Compound & Space group & Functional & Hole conductivity effective mass (directional harmonic mean) [m_e] \\
\hline
NaCuCdTe2 & P-4m2 & SCAN & 0.211 \\